| Crystal | System | Theory | Remark | Result |
|---|---|---|---|---|
| gas-phase dissociation InMe(OSiMe3)⁻ → In(OSiMe3) + CH3⁻ | - | ωB97M-V//ωB97X-D3(BJ) | not checked against measurements | 0 K dissociation energy 2.47 eV |
| O in place of N in the a-HfO₂ stack between TaN(001) electrodes | at interface 1 in the electrode's terminating plane, bound to 1 Hf + 5 Ta, defect density 8.0×10¹³ per cm² | HSE | one site in one model; only its sign was checked against measurements | ΔΦe, positive for increasing effective work function -0.08 eV |
| gas-phase proton-transfer reaction SiHCl₃ + HCOOH → SiHCl₂OCHO + HCl | - | ωB97M-V//ωB97X-D3(BJ) | - | Eckart tunnelling correction κ for the highest-energy TS at 100 °C 1; Eckart tunnelling correction κ for the highest-energy TS at 200 °C 1; Eckart tunnelling correction κ for the highest-energy TS at 300 °C 1; Eckart tunnelling correction κ for the highest-energy TS at 400 °C 1 |
| SiF₃CH₃* dissociation to SiF₂CH₃* + F* at the (110) surface of molybdenum | - | RPBE//rev-vdW-DF2 | not checked against measurements | reaction energy for separately adsorbed reactants and products -0.32 eV |
| SiH₂CH₃* on Si-terminated Mo₅Si₃(110) | - | RPBE//rev-vdW-DF2 | the same calculation in rev-vdW-DF2 missed its lab check | formation energy (gas-phase references: CH₄, SiH₄, H₂) -0.43 eV |
| the aqueous equilibrium [MoO4]²⁻ + C6H5NO2 ⇌ [MoO3(C6H4NO2)(OH)]²⁻ | ligand, in any protonation state: picolinate | r²SCAN-D4/SMD//B3LYP-D4 with no outer waters | not checked against measurements, and ωB97M-V/SMD's mean absolute error on binding constants is 8.1 log units | log Keq at 25 °C -1.9 |
| N on O's site in amorphous InGaZnO4 of low density (5.53 g/cm³) | charge -1, as a nitride ion, with N bonded to Ga at 1.84 Å, Zn at 1.96 Å, Zn at 2.08 Å, In at 2.12 Å | r²SCAN | a learned potential made the glass | highest harmonic vibrational frequency of the defect atoms (host fixed) 750 1/cm; Bader charge of that N -1.56 e |
| amorphous HfO2 with 6.7 OH per nm² | reaction O-H* + MoO2Cl2 → O-MoO2Cl* + HCl at a full inhibitor layer of ethanol (bound by EtOH + OH* → C2H5O* + H2O; 5.9 per nm²), 1.19 nm² cell | r²SCAN+rVV10 | not checked against measurements; a surface atom is drawn up, over an unknown barrier; from a constrained structure, not a true saddle; one patch of a glass that a learned potential made; the true top may be higher | apparent activation energy relative to the separated reactants 0.47 eV; surface reaction barrier starting from the adsorbed state 1.01 eV; transition-state energy difference between the inhibited and uninhibited surfaces (inhibited − uninhibited, each at its best site) 1.58 eV |
| gaseous SiMe3Et⁺ | doublet, cation of: ethyltrimethylsilane | ωB97X-D3(BJ) | - | Si partial atomic charge (Hirshfeld) 0.51 e; Hirshfeld charge per methyl ligand 0.03 e; q_Hirshfeld(Et) 0.39 e; Hirshfeld atomic spin population of silicon 0.18; Hirshfeld spin density on each methyl ligand 0.04; Hirshfeld spin on the Et ligand 0.70 |
| NCCHO* → HCO* + CN* on Cu(111) | - | harmonic transition-state theory on RPBE//rev-vdW-DF2 | the reactant is unbound in this method, so this means little | lg(k_fwd/s⁻¹) at 200 °C 4.2; lg(k_fwd/s⁻¹) at 300 °C 5.7; lg(k_fwd/s⁻¹) at 400 °C 6.8 |
| Hf₀.₅Zr₀.₅O₂ + 6.25 at.% Y (cation basis), orthorhombic Pbca, antipolar, with 1.56% of O sites empty to balance the dopant charge | Hf₁₅Zr₁₅Y₂O₆₃ SQS supercell, one configuration, matched to the polar phase's (111) plane at -2% biaxial strain, own lowest-energy orientation | LDA | not checked against measurements | min(apc, bpc, cpc) 4.950 Å; intermediate pseudocubic lattice constant 5.009 Å; longest pseudocubic lattice constant 5.164 Å |
| amorphous oxide of Ga and Zn in the atomic ratio 1:1 | O atom (bonded to 2 Ga and 2 Zn; 3.93 Å from the defect) at interstitial H (charge -1; as a hydroxyl; nearest metals Zn at 2.5 Å, Ga at 2.6 Å, Zn at 2.6 Å, Zn at 2.6 Å and Zn at 2.6 Å) | r²SCAN | not checked against measurements; a learned potential made the glass; it may ionize in a larger cell; metals trap two of the electrons, and in HSE06 such forms are almost never as stable as charge +1; includes a lasting rearrangement of the glass; without the cell's charged background, about 0.2 eV higher per unit of positive charge; with the core hole its sign may differ | initial-state contribution to the O 1s binding energy shift from the average over O atoms in the defect-free film 0.68 eV; initial-state oxygen 1s core-electron binding energy minus that of the same atom without the defect 0.08 eV |